Calculated properties

cubic Rh [Fm-3m], Ag solute | optB86b-vdW on r²SCAN geometries (remark: the same calculation in r2SCAN missed its lab check on differences between solutes) | Q_vac (equilibrium, from the most stable site): 3.70 eV
cubic Cu [Fm-3m], Al solute | RPBE on r²SCAN geometries (remark: the same calculation in r2SCAN missed its lab check on differences between solutes) | Q_vac (equilibrium, from the most stable site): 1.57 eV
Os [P63/mmc], dissolved Ru | optB86b-vdW on r²SCAN geometries (remark: the same calculation in r2SCAN missed its lab check on differences between solutes) | Q_vac (equilibrium, from the most stable site): 6.36 eV
cubic W [Im-3m], Mo solute | optB86b-vdW on r²SCAN geometries (remark: the same calculation in r2SCAN missed its lab check on differences between solutes) | Q_vac (equilibrium, from the most stable site): 4.96 eV